Simulation summary

Crystal	Symmetry	System	Functional	Remark	IP [eV]
ZrO2	P42/nmc	(100) surface, 9.0 Å film	RPBE	-	4.77
rock-salt ScN	-	(0 0 1) face, slab thickness = 8.9 Å	PW91	-	3.25
4H-PbI2	-	two-dimensional (2D) nanosheet, 1 layer thick	PBE+D3(BJ)	-	6.33
hexagonal Li2MgPb	P63/mmc, no. 194	(0001) face, slab thickness = 4.3 Å	RPBE	-	2.76
B2NP	-	slab cut parallel to the (11-20) plane, around 7 Å in thickness, indices relative to the ordered structure's axes, outermost P exchanged for Sb	PBEsol+D3	-	4.40
AlAs	-	(110) film, about 10 Å thick, with Sb for the outermost As	PBE	-	4.72
rhombohedral GeSb2Te4	R3m, no. 160	two-dimensional (2D) nanosheet, 1 layer thick	HSE06	doubtful	5.46
monoclinic BiSbSeTe2	C2/m, no. 12	two-dimensional (2D) nanosheet, 3-layer stack	PBE0@PBE	-	5.15